Crystal & Case & Functional & Remark & Work function of the uncoated surface [eV] \\
\hline
bare Mo(110) & ordered monolayer of the carboxylic acid C3H6O2 (R-COOH → RCOO* + ½ H2, R = ethyl), 4.77 molecules per nm², 1 per cell & optB88-vdW on rev-vdW-DF2 geometries & not checked against measurements; noisy by about 0.05 eV & 4.85 \\
bare Cu(111) substrate & ordered monolayer of the thiol C4H10S (R-SH → RS* + ½ H2, R = butyl), 5.21 molecules/nm², 2 per cell & optB88-vdW on rev-vdW-DF2 geometries & not checked against measurements; noisy by about 0.05 eV & 5.08 \\
bare W(110) substrate & ordered monolayer of the phosphonic acid C12H27O3P (R-PO(OH)2 → RPO3* + H2, R = dodecyl), 4.04 molecules/nm², 2 per cell & optB88-vdW on rev-vdW-DF2 geometries & not checked against measurements; noisy by about 0.05 eV & 5.07 \\